Simulation summary

With DFT (PBEsol), we obtain for the band of the Si-O stretch of OH bonded to Si (mixed with the bend of OH bonded to Si; motion of the slab's own bonds; the lower in wavenumber of 2 such; 3 modes per cell) at the reacting site before the step O-SiMe3* + [AlMe2(OiPr)]2 → O-Al2Me3(OiPr)2* + SiMe4 (earlier: SiMe3(NMe2) binds at O-H and loses NMe2 as HNMe2) on alpha-cristobalite SiO$_2$ (101) surface carrying 4.9 × 10¹⁴ single silanols/cm² (A$_{cell}$ = 1.6 nm²) (remark: not checked against measurements; rough, from few k-points) an infrared intensity (per cell, summed over both in-plane directions) of 320 km/mol.